{"compound": "α-Si3N4", "space_group": "P31c", "system": "silicon-site bismuth (BiSi), 6c Wyckoff site, 4 N neighbors, mean distance 1.74 Å", "method": "DD-RSH-CAM", "nearest-neighbour Bi–N distance, charge state +1 [Å]": 1.99, "Δr(Bi) from the lattice site, q = +1 [Å]": 0.11, "nearest-neighbour Bi–N distance, charge state -1 [Å]": 2.16, "Δr(Bi) from the lattice site, q = -1 [Å]": 1.79, "nearest-neighbour Bi–N distance, charge state -3 [Å]": 2.21, "Δr(Bi) from the lattice site, q = -3 [Å]": 1.90}
{"compound": "hydroxylated monoclinic HfO2(-111), with 2.3 terminal OH and 2.3 bridging OH per nm²", "system": "band of the antisymmetric C-F stretch of CF bonded to C and two F (mixed with the skeletal bend at C bonded to C and three F; the higher in wavenumber of 2 such; one mode per cell) at the reacting site after the step OH* + CF3COOH → O2CCF3* + H2O, 1.3 nm² cell", "method": "rev-vdW-DF2", "remark": "the product may have lower forms", "mean length of the bonds involved in the stretch [Å]": 1.342}
{"compound": "gaseous B(OiPr)", "system": "name: isopropoxoboron", "method": "ωB97M-V//ωB97X-D3(BJ)", "remark": "not checked against measurements", "first vertical ionization energy [eV]": 9.02, "IP_ad [eV]": 8.64}
{"compound": "methylated amorphous SiO2 (a model of SiOCH), with 2.8 Si-CH3 and 1.4 OH per nm²", "system": "reaction iPrOH → OiPr* + H* (by O-H scission, opening one of the surface's Si-O bonds; iPrOH = isopropanol), 1.45 nm² cell, gas at 10 Pa", "method": "transition-state theory on HSE06-D3(BJ)//r²SCAN+rVV10", "remark": "r2SCAN+rVV10 missed its lab check on sticking probabilities; one patch of a glass that a learned potential made; the slab may have a lower form; with estimated vibrations", "log10 of the forward rate constant from the adsorbed state (s⁻¹) at 250 °C": -2.4}
{"compound": "Si substituting for Al at the coincidence interface of Al3Sc(111) with two sheets of graphene", "system": "one solute atom per 0.87 nm², matched at 3:16 surface cells, rotated by 30°, graphene strained by 1.8% and 1.8%", "method": "RPBE+D4", "remark": "not checked against measurements; an idealized interface, with no sites tried inside the graphene", "E_seg,min (from a substitutional site in bulk Al3Sc, negative if bound) [eV]": -0.46}
{"compound": "Ge/Ir(111) (single adatom)", "method": "r²SCAN+rVV10", "minimum adatom–Ir distance in the ground-state adsorption geometry [Å]": 2.47, "adatom height at the lowest-energy site, relative to the outermost atom of the clean surface [Å]": 1.91, "Bader charge at the lowest-energy site [e]": 0.51, "magnitude of the Hirshfeld atomic spin population N↑ − N↓ of the adatom at the minimum-energy site [μB]": 0.00, "energy cost of moving from the fcc to the hcp hollow [eV]": -0.015}
{"compound": "the reaction HCOOH* + I* → HCOO* + HI* on Mo(321)", "method": "harmonic transition-state theory on rev-vdW-DF2", "remark": "this method missed its lab check on barriers", "lg(kf/s⁻¹) at 200 °C, site-normalised, unit coverages": 0.8, "lg(kf/s⁻¹) at 300 °C, site-normalised, unit coverages": 2.9, "lg(kf/s⁻¹) at 400 °C, site-normalised, unit coverages": 4.4, "log10 of the backward rate constant in site⁻¹ s⁻¹ at 300 °C and unit coverages": 10.7}
{"compound": "Mo3Si(110) slab with one Zn atom substituted at the Mo site 0.6 Å below its Si-terminated surface", "method": "BEEF-vdW on rescaled rev-vdW-DF2 geometries", "remark": "the same calculation in rev-vdW-DF2 missed its lab check on pure metals", "reaction energy ΔE for host + Zn(s) → Zn-substituted host + Mo(s) [eV]": 0.69, "segregation energy relative to the equivalent site 4.1 Å below the surface (negative if this site is favored) [eV]": -1.00}
{"compound": "clean (110) surface of tungsten", "system": "reaction Ru(EtCp)2 → C14H17Ru* + H* (by C-H scission; Ru(EtCp)2 = bis(ethylcyclopentadienyl)ruthenium) at a full inhibitor layer of trimethoxy(propyl)silane (bound by Si(nPr)(OMe)3 → SiC5H13O2* + CH2O* + ½ H2; 2.0 per nm²), 1.48 nm² supercell, gas pressure 10 Pa", "method": "transition-state theory on r²SCAN+rVV10", "remark": "not checked against measurements; assumes that the H is carried off; the inhibitors move aside, over an unknown barrier; with estimated vibrations", "log₁₀ of the net reaction rate per surface site (s⁻¹) at 150 °C, side reactions ignored": -2.9, "log₁₀ of the net reaction rate per surface site (s⁻¹) at 250 °C, side reactions ignored": -2.7, "log₁₀ of the net reaction rate per surface site (s⁻¹) at 350 °C, side reactions ignored": -2.5}
{"compound": "gamma-InSe", "system": "interstitial nitrogen atom (N_i)", "method": "HSE", "remark": "a lower state may be missing; a charge may not be stable; this method missed its lab check", "most positive stable charge state [e]": 1}
{"compound": "wurtzite BeO", "space_group": "P63mc", "system": "beryllium-site lithium (LiBe), -1 charge state, 1 × 10²⁰ defects per cm³, at 300 K within the relaxation time approximation, excluding scattering by free carriers", "method": "r²SCAN + T-matrix and Boltzmann transport", "remark": "this method missed its lab check on dopants that give free carriers; the defect's scattering is probably a little low", "upper cutoff frequency for 50% of the cumulative phonon thermal conductivity [THz]": 8.7, "MFP at the 50% point of the phonon thermal conductivity accumulation function [nm]": 60}
{"compound": "cubic NiAl", "space_group": "Pm-3m", "system": "Ti substituting for Ni at the (112) antiphase boundary, R = 1/2[11-1]", "method": "RPBE on r²SCAN geometries", "remark": "not checked against measurements; may be too low, as whole planes slid", "segregation energy at the site closest to the fault plane (negative = bound) [eV]": -1.069}
{"compound": "amorphous oxide with a metal composition of In:Ga:Zn = 2:1:2", "system": "O atom (of a hydroxyl; neighbours In at 2.12 Å (which has 6 O), Zn at 2.15 Å (5 O), In at 2.34 Å (6 O); H at 1.005 Å; 1.0 Å from the defect) at interstitial H (charge +1; as a hydroxyl; nearest metals In at 2.5 Å, In at 2.7 Å, In at 2.8 Å, Zn at 2.8 Å and In at 2.9 Å)", "method": "r²SCAN ΔSCF", "remark": "a learned potential made the glass; includes a lasting rearrangement of the glass; without the cell's charged background, about 0.2 eV higher per unit of positive charge", "O 1s XPS binding energy shift vs. the mean over O atoms in the defect-free film [eV]": 0.97}
{"compound": "gas-phase dissociation InMe(OAc) → In(OAc) + CH3", "method": "CCSD(T)//ωB97X-D3(BJ)", "remark": "not checked against measurements", "bond cleavage energy at 0 K [eV]": 0.68}
{"compound": "amorphous oxide with a metal composition of In:Ga:Zn = 2:1:1", "system": "O atom (bonded to 2 In, 1 Ga and 1 Zn; 3.51 Å from the defect) at an O vacancy (charge 0; the missing O was bonded to 3 In and 1 Zn; nearest metals Zn at 1.7 Å, In at 2.1 Å, In at 2.1 Å, In at 2.6 Å and In at 3.5 Å)", "method": "LAK on r²SCAN geometries", "remark": "such values missed their lab check; a learned potential made the glass", "¹⁷O quadrupolar coupling constant C_Q [MHz]": 3.12}
{"compound": "amorphous oxide with a metal composition of In:Ga:Zn = 1:4:1", "system": "Ga atom (neighbours O at 1.89, 1.91, 1.92, 1.94 and 2.20 Å; nearest metal Ga at 3.00 Å; 2.07 Å from the defect) at an O vacancy (charge +2; the missing O was bonded to 1 In and 2 Ga; nearest metals Ga at 2.1 Å, Ga at 2.3 Å, Ga at 2.5 Å, In at 2.9 Å and Ga at 2.9 Å)", "method": "LAK ΔSCF on r²SCAN geometries", "remark": "not checked against measurements; a learned potential made the glass; without the cell's charged background, about 0.2 eV higher per unit of positive charge", "Ga 2p XPS binding energy shift vs. the mean over Ga atoms in the defect-free film [eV]": 0.82}